{"compound": "hydroxylated monoclinic ZrO2(-111) surface (4.5 bridging OH/nm²)", "system": "surface Zr atom (bonded to 6 O, and to S of the adsorbate; 1.7 Å below the adsorbate-free surface's top heavy atom) beside reacted EtSH (split into C2H5S (on Zr) and H (on O)), coverage 0.75 per nm²", "method": "PBEsol ΔSCF on r²SCAN+rVV10 geometries", "remark": "its lab check passed, but had no case like this; its calibration, in a metal, may not carry over; other products may be lower; less sure for a transition metal in a compound", "E_B(Zr 3d5/2) (adsorbate-free surface E_vac = 0, calibrated to one experimental line) [eV]": 185.58}